[DFT (r2SCAN)] Cs2HfTe3O12 (R-3m): epitaxial strain on silicon (111) at the optimal symmetry-conserving lattice match = 6.1 %, misfit strain for the best simple symmetry-preserving match to Si(111) = 6.1 %, in-plane strain for the best simple epitaxial match to the silicon (111) substrate = 6.1 %